First-principles data

compound & symmetry & method & result \\
\hline
tetragonal NiOs₅P & P4/mmm & r²SCAN & E_f 0.36 eV atom⁻¹ \\
tetragonal Cs₂KBiBr₆ & I4/m & DD-RSH-CAM with spin-orbit coupling & calculated E_gap 4.84 eV \\
tetragonal ordered Cs₀.₅Na₀.₅HSe & I4/m & r²SCAN+rVV10 & volume per atom 25.0 Å3/atom \\
tetragonal Zr₄SiTe₂Cl₂ & I4/mmm & r²SCAN+rVV10 & volume per atom 24.4 Å3/atom \\